First-principles data

crystal & symmetry & case & method & remark & EA [eV] \\
\hline
rhombohedral ordered Zr₀.₇₅Ti₀.₂₅S₂ & R-3m & two-dimensional crystal, 1 layer & LDA & - & 5.88 \\
TiPtSe4 & C2/m & sheet, 1 layer & r²SCAN+D3(BJ) & - & 4.81 \\
rhombohedral InSnSbTe₄ & R3m & two-dimensional crystal, 1 layer & mBEEF & doubtful & 5.09 \\
orthorhombic MgCa₂O₃ & Immm & (001) slab, 9.8 Å film & HSE03 & - & 1.07 \\
monoclinic CuLaCaTe₃ & P2₁/m & (010) slab, 8.6 Å film & HSE06 & - & 3.13 \\
ordered Hf₀.₆Ti₀.₄Se₂ & - & two-dimensional crystal & HSE06 & - & 5.10 \\
BiAsSe & Pnma & (110) surface, 3.5 Å film & mBEEF & - & 4.80 \\
trigonal RhTaBaO₆ & P312 & (11-20) slab, 5.3 Å film & LDA & - & 5.57 \\